When Ca4NBiTe (space group #63) is calculated with r²SCAN+rVV10, the hole mass (harmonic mean over directions) is 0.266 m_e.